Computed values

Q: What does r²SCAN+D3(BJ)-ATM give for Ge_C (site 1 of 4) in monoclinic SnSi7C8 in C2 (1 out of 24) (remark: doubtful: the cell isn't fully relaxed)?
A: The substitution energy is 3.71 eV.

Task: estimate the r²SCAN result for Mg_Sr in triclinic Ba5Sr4Ca4 in P-1 (1 out of 8).
Answer: substitution energy 0.20 eV

Q: What does GGA-PBEsol give for Ag_Cu in monoclinic Cu2Ga2STe3 in C2 (1 out of 8)?
A: The substitution energy is 0.20 eV.

Q: What does HSE give for Ge_Bi in orthorhombic Cs4Au2AsBi in Amm2 (1 out of 4)?
A: The substitution energy is 1.27 eV.

Q: What does PBEsol+D3 give for As_Te (next to 2 Cd and 2 Zn) in monoclinic CdZn2SeTe2 in Cm (1 out of 12) (remark: doubtful: it includes the strain energy of another functional's geometry)?
A: The substitution energy is 1.02 eV.

Q: What does LDA give for Br_Te (site 2 of 2) in rhombohedral TaTe2H in R3m (1 out of 32) (remark: doubtful: it includes the strain energy of another functional's geometry)?
A: The substitution energy is 0.24 eV.

Task: estimate the r²SCAN result for Se substituting for S in Ti5As2S in Pbam (1 in 4).
Answer: substitution energy 1.19 eV

Task: estimate the optPBE-vdW result for Mn_Ga in hexagonal YGaO3 in P63cm (1 out of 6).
Answer: substitution energy 0.27 eV

Q: What does SCAN+rVV10 give for Pb_In (11-fold site) in trigonal Ni4Ag3In3 in P-3m1 (1 out of 9) (remark: doubtful: it includes the strain energy of another functional's geometry)?
A: The substitution energy is 0.40 eV.

Task: estimate the GGA-PBEsol result for Zr_Ru in L12 NbRu3 in Pm-3m (1 out of 24) (remark: doubtful).
Answer: substitution energy 0.25 eV

Task: estimate the GGA-PBEsol result for Ta_Zr (site 1 of 2) in hexagonal Zr4ZnGaC2 in P-6m2 (1 out of 16).
Answer: substitution energy 0.08 eV

Q: What does TM give for In substituting for Hg in Na2HgSnSe4 in I-4 (1 in 4) (remark: doubtful: it includes the strain energy of another functional's geometry)?
A: The substitution energy is -0.10 eV.

Q: What does PET-OMat-S+D3(BJ) (machine-learned potential) give for Ni_Al (next to 3 P and 1 Sb) in trigonal Ga3AlP3Sb in P3m1 (1 out of 6)?
A: The substitution energy is 1.48 eV.

Task: estimate the SevenNet-0 (machine-learned potential) result for Se_B in AlB2-type ScB2 (1 out of 16).
Answer: substitution energy 1.28 eV

Task: estimate the r²SCAN result for Pd_Rh in orthorhombic NbRhNi2 in Pmmn (1 out of 8).
Answer: substitution energy 0.41 eV

Q: What does GGA-PBEsol give for Y_Mo in orthorhombic MoP2 in Cmc21 (1 out of 12)?
A: The substitution energy is 1.11 eV.